Calculated properties

crystal, space group, functional, remark, energy of mixing from SiC and MoC in the F-43m structure [meV/atom]
MoSiC2, P-4m2, PET-OMat-S (machine-learned potential), doubtful: the cell and its end members may not have kept one structure, 293.7